We ran r²SCAN with semicore states on an In atom (bonded to 6 O at 2.04 to 2.44 Å) in reduced-density amorphous InGaZnO₄ (ρ = 5.24 g cm⁻³) (pristine, quenched model 4) (remark: such values missed their lab check, which had only other elements; a learned potential made the glass; the sign means little, as η is near 1) and found that its quadrupole coupling C_Q of ¹¹⁵In is 364 MHz.